Computed values

RPBE gives diffusion of the pair of substitutional Mn and a vacancy on Al sites along the Σ5 (210)[001] symmetric tilt grain boundary in L12 Al3Sc (remark: not checked against measurements) a migration energy along [001] of 0.95 eV, a migration energy along [1-20] of 1.53 eV, a lowest-direction migration energy relative to bulk of -0.13 eV and a migration barrier in the easiest direction minus the bulk's, plus the segregation energy of -1.52 eV.
RPBE at r2SCAN's lattice gives the carbon–sulfur complex (C_i–S_C) in 4H-silicon carbide (4H polytype, charge +1, C1 symmetry, local vibrational mode: the 2nd highest of 2 found about its light atoms, mainly a stretch of Si-C) (remark: may lie within the host's longitudinal optical band) a mode frequency (harmonic) of 958 cm⁻¹.